First-principles data

Si(110) surface with each topmost Si atom bonded to one H atom, etch step (*Si)(*SiH)2Si• + BCl3(g) → (*Si)(*SiH)2SiCl + BCl2(g) (the dangling bond taking Cl from BCl3), 1.25 nm² cell
functional: rev-vdW-DF2//r2SCAN+rVV10
remark: not checked against measurements
adsorption energy before reaction (negative if bound): -0.31 eV
reaction energy (from the separated reactants to the separated products): 0.86 eV
reaction energy (from the separated reactants to the adsorbed products, before desorption): 0.60 eV
desorption energy of the gaseous product: 0.26 eV

Ge(111) surface with each topmost Ge atom bonded to one H atom, etch step (*Ge)Ge(OH)3 + HCl(g) → *GeH + GeCl(OH)3(g) (HCl breaking the last Ge-Ge back bond), 1.25 nm² cell
functional: r2SCAN+rVV10
remark: not checked against measurements
adsorption energy before reaction (negative if bound): -0.46 eV
reaction energy (from the separated reactants to the separated products): 0.04 eV
reaction energy (from the separated reactants to the adsorbed products, before desorption): -0.27 eV
desorption energy of the gaseous product: 0.31 eV

hydroxylated α-cristobalite SiO₂(101) (single silanols, 4.9 OH/nm²), reaction O-SiHCl2* + H2O2 → O-SiHCl(OOH)* + HCl (co-reactant's ligand exchange; following O-H* + SiHCl3 → O-SiHCl2* + HCl; the grafted Si is bonded to one O of the surface), 1.63 nm² cell
functional: RPBE//r2SCAN+rVV10
remark: not checked against measurements
adsorption energy before reaction (negative if bound): -0.15 eV
reaction energy (from the separated reactants to the separated products): 0.16 eV
reaction energy (from the separated reactants to the separated products, at the best site found): -0.06 eV
reaction energy (from the separated reactants to the adsorbed products, before desorption): 0.15 eV
desorption energy of the gaseous product: 0.01 eV

adsorbate-free Ge(001)-(2×1), reaction H2O(g) → OH* + H* (dissociative adsorption; OH goes to the Ge atom and H to the Sn atom) at the two atoms of one dimer (bare Ge and bare Sn), 2.56 nm² cell
functional: r2SCAN+rVV10
remark: not checked against measurements
adsorption energy before reaction (negative if bound): -0.68 eV
reaction energy (from the separated reactants to the product): -0.87 eV

(0001) surface of β-Si₃N₄ terminated by NH₂ (6.0 nm⁻²) and NH (6.0 nm⁻²), etch step (*N)2(*NH)Si(CH3) + H2O(g) → (*N)2(*NH)Si(OH) + CH4(g) (H2O replacing CH3), 1.50 nm² cell
functional: rev-vdW-DF2//r2SCAN+rVV10
remark: not checked against measurements
adsorption energy before reaction (negative if bound): -0.47 eV
reaction energy (from the separated reactants to the separated products): -1.50 eV
reaction energy (from the separated reactants to the adsorbed products, before desorption): -1.63 eV
desorption energy of the gaseous product: 0.13 eV

(100)-(2×1) Si₀.₅Ge₀.₅ with one Cl on each dimer atom, etch step (*Ge)2(*GeCl)SiCl + Cl(g) → (*Ge)(*GeCl)SiCl2 + *Ge• (Cl• breaking the Si-Ge back bond, from the Si side), at a site where one Si atom starts bonded to Cl at 2.04, Ge at 2.38, Ge at 2.39, Ge at 2.46 Å, 1.22 nm² cell
functional: HSE06-D3(BJ)//r2SCAN+rVV10 with a ωB97M-V cluster correction
remark: not checked against measurements; one random arrangement of the alloy; without the halogen atom's spin-orbit coupling
adsorption energy before reaction (negative if bound): -0.20 eV

otherwise H-covered diamond(110), reaction H(g) + CH3* → CH4(g) (abstraction by a radical) at a surface C atom, a neighbouring C bears H, 1.07 nm² cell
functional: r2SCAN+rVV10
remark: not checked against measurements
adsorption energy before reaction (negative if bound): -0.03 eV
reaction energy (from the separated reactants to the separated products): -1.98 eV
reaction energy (from the separated reactants to the adsorbed products, before desorption): -2.13 eV
desorption energy of the gaseous product: 0.15 eV

hydroxylated α-Al2O3(0001), with 5.1 terminal OH and 5.1 bridging OH per nm², reaction O-H* + SiH(NMe2)3 → O-SiH(NMe2)2* + HNMe2 (first ligand exchange), 1.37 nm² cell
functional: HSE06-D3(BJ)//r2SCAN+rVV10
remark: not checked against measurements
adsorption energy before reaction (negative if bound): -1.09 eV
reaction energy (from the separated reactants to the separated products): -1.23 eV
reaction energy (from the separated reactants to the separated products, at the best site found): -1.34 eV
reaction energy (from the separated reactants to the adsorbed products, before desorption): -1.62 eV
desorption energy of the gaseous product: 0.39 eV

amorphous-phase HfF₄, ligand transfer F* + HBr → Br* + HF, which hands Br to a top Hf atom (originally bonded to 6 F), 1.39 nm² cell
functional: rev-vdW-DF2//r2SCAN+rVV10
remark: not checked against measurements; one site of one small amorphous model
adsorption energy before reaction (negative if bound): -0.37 eV
reaction energy (from the separated reactants to the separated products): 0.22 eV
reaction energy (from the separated reactants to the adsorbed products, before desorption): -0.16 eV
desorption energy of the gaseous product: 0.38 eV

adsorbate-free Ge(001)-(2×1), reaction Si2H6(g) → Si2H5* + H* (dissociative adsorption; Si2H5 goes to the P atom and H to the Ge atom) at the two atoms of one dimer (bare Ge and bare P), 2.56 nm² cell
functional: rev-vdW-DF2//r2SCAN+rVV10
remark: not checked against measurements
adsorption energy before reaction (negative if bound): -0.43 eV
reaction energy (from the separated reactants to the product): -1.28 eV

bare m-HfO₂(-111), reaction H2S → SH* + H* (dissociative adsorption), 1.31 nm² cell
functional: RPBE//r2SCAN+rVV10
remark: not checked against measurements
adsorption energy before reaction (negative if bound): -0.24 eV
reaction energy (from the separated reactants to the product): -0.59 eV
reaction energy (from the separated reactants to the product, at the best site found): -0.87 eV

TiN(111), with a full layer of NH in the places of the next N, reaction N-H* + ZnEt2 → N-ZnEt* + C2H6 (first ligand exchange), 0.93 nm² cell
functional: r2SCAN+rVV10
remark: not checked against measurements
adsorption energy before reaction (negative if bound): -0.60 eV
reaction energy (from the separated reactants to the separated products): -1.53 eV
reaction energy (from the separated reactants to the adsorbed products, before desorption): -1.82 eV
desorption energy of the gaseous product: 0.29 eV

otherwise clean InP(111)A-2×2, reaction AsH2C(CH3)3(g) + Cl* → AsHC(CH3)3* + HCl(g) (exchange with a surface group; the molecule's H atom bonds to the surface group's Cl atom, and the rest of the molecule stays on the surface) at a surface In atom, a neighbouring P bears H, 1.80 nm² cell
functional: rev-vdW-DF2//r2SCAN+rVV10
remark: not checked against measurements
adsorption energy before reaction (negative if bound): -0.79 eV
reaction energy (from the separated reactants to the separated products): 0.63 eV
reaction energy (from the separated reactants to the adsorbed products, before desorption): 0.40 eV
desorption energy of the gaseous product: 0.23 eV

hydroxylated anatase TiO₂(001) with 4.7 terminal OH/nm², reaction O-Ti(C5Me5)(OMe)2* + H2O → O-Ti(C5Me5)(OH)(OMe)* + MeOH (co-reactant's ligand exchange; following O-H* + Ti(C5Me5)(OMe)3 → O-Ti(C5Me5)(OMe)2* + MeOH; the grafted Ti is bonded to one O of the surface), 1.28 nm² cell
functional: rev-vdW-DF2//r2SCAN+rVV10
remark: not checked against measurements
adsorption energy before reaction (negative if bound): -0.73 eV
reaction energy (from the separated reactants to the separated products): 0.08 eV
reaction energy (from the separated reactants to the adsorbed products, before desorption): -0.06 eV
desorption energy of the gaseous product: 0.15 eV

hydroxylated rutile SnO₂(110) with 4.7 terminal and 4.7 bridging OH groups per nm², reaction OH* + N2H4 → NHNH2* + H2O (surface group's replacement), 1.29 nm² cell
functional: RPBE//r2SCAN+rVV10
remark: not checked against measurements; sensitive to the slab's thickness
adsorption energy before reaction (negative if bound): -0.17 eV
reaction energy (from the separated reactants to the separated products, at the best site found): 0.23 eV
reaction energy (from the separated reactants to the adsorbed products, before desorption): 0.34 eV

clean bixbyite Sc₂O₃(111), ligand transfer O* + SF4 → O-SF3* + F*, which hands F to a top Sc atom (originally bonded to 5 O), 1.67 nm² cell
functional: HSE06-D3(BJ)//r2SCAN+rVV10
remark: not checked against measurements
adsorption energy before reaction (negative if bound): -0.99 eV